Computed values

MoOBr2 adsorbed on the Mo(110) surface by detailed balance with unit sticking on rev-vdW-DF2 (remark: this method missed its lab check on binding energies; some starts fell apart, so it may be short-lived) => desorption rate constant at 200 °C, log10(k/s⁻¹) -36.8, desorption rate constant at 300 °C, log10(k/s⁻¹) -27.2, desorption rate constant at 400 °C, log10(k/s⁻¹) -20.5
BHCl2 adsorbed on Ru(0001) by detailed balance with unit sticking on r2SCAN+rVV10//rev-vdW-DF2 (remark: the same calculation in rev-vdW-DF2 missed its lab check on binding energies) => desorption rate constant at 200 °C, log10(k/s⁻¹) -9.6, desorption rate constant at 300 °C, log10(k/s⁻¹) -5.0, desorption rate constant at 400 °C, log10(k/s⁻¹) -1.8